First-principles data

Q: What does PBE+U give for AgBiMn2O6 in Cmmm?
A: The a-axis length is 7.462 Å, the lattice parameter b is 7.780 Å and the unit-cell parameter c is 3.933 Å.

Q: What does PBE+U give for orthorhombic CrMnO₄Sn in P2₁2₁2₁, orthorhombic?
A: The a-axis length is 5.419 Å, the lattice parameter b is 6.266 Å and the unit-cell parameter c is 11.21 Å.

Q: What does PBE give for TaRu2Ag in Fm-3m?
A: The a-axis length is 6.305 Å, the ρ_calc is 13.01 g cm⁻³ and the average nearest-neighbor distance is 2.730 Å.

Q: What does PBEsol give for orthorhombic Al₂Ge₃N₈Zn₃ in Cmm2, orthorhombic (under 2.5 GPa pressure)?
A: The a-axis length is 6.346 Å, the lattice parameter b is 6.351 Å, the unit-cell parameter c is 8.843 Å, the ρ_calc is 5.405 g cm⁻³, the average nearest-neighbor distance is 1.850 Å and the shortest N–X distance (X in the first shell) is 1.784 Å.

Task: estimate the PBE result for monoclinic NiPdPt₂Si₄ in Pm, monoclinic (+2% uniaxial strain parallel to [001]).
Answer: a-axis length 5.492 Å, lattice parameter b 3.507 Å, unit-cell parameter c 6.075 Å, ρ_calc 9.475 g cm⁻³, average nearest-neighbor distance 2.401 Å and shortest Ni–X distance (X in the first shell) 2.371 Å

Q: What does PBE+D3(BJ) give for hexagonal MoSSe in P6̄m2, hexagonal?
A: The a-axis length is 3.210 Å, the unit-cell parameter c is 12.40 Å, the ρ_calc is 6.211 g cm⁻³, the average nearest-neighbor distance is 2.464 Å, the shortest Se–X distance (X in the first shell) is 2.515 Å and the longest center-to-vertex distance in the Se coordination polyhedron is 2.515 Å.

Q: What does PBEsol give for SnPtTe4 in P2/m (-1.2% uniaxial strain along [010])?
A: The a-axis length is 5.430 Å, the lattice parameter b is 4.081 Å, the unit-cell parameter c is 7.274 Å, the ρ_calc is 8.492 g cm⁻³, the average nearest-neighbor distance is 2.759 Å and the shortest Te–X distance (X in the first shell) is 2.713 Å.

Task: estimate the PBEsol result for trigonal ordered CdSe₀.₅Te₀.₅ in P3m1, trigonal (-1% uniaxial strain parallel to [11̄00]).
Answer: a-axis length 4.406 Å, unit-cell parameter c 7.272 Å, ρ_calc 5.818 g cm⁻³, average nearest-neighbor distance 2.671 Å, shortest Te–X distance (X in the first shell) 2.760 Å and longest center-to-vertex distance in the Te coordination polyhedron 2.804 Å